Formula, Space group, Method, Result
SrBiS₂F, P4/nmm, r2SCAN+rVV10, magnitude of e²qQ/h at the Bi site 634 MHz; position of the highest-frequency peak in the bismuth NQR spectrum 106 MHz; principal EFG component Vzz at the F site 0.79 ×10²¹ V/m²; asymmetry parameter of the electric field gradient at F 0.00
C₄H₃BrO₄, P1̄, r2SCAN+rVV10 shifted to the HSE06 gap, long-wavelength limit of the optical refractive index n∞ 1.76; optical dielectric constant 3.09; RI at 589 nm 1.81; birefringence in the long-wavelength limit 0.427; Δn(589 nm) 0.483; Abbe number Vd 19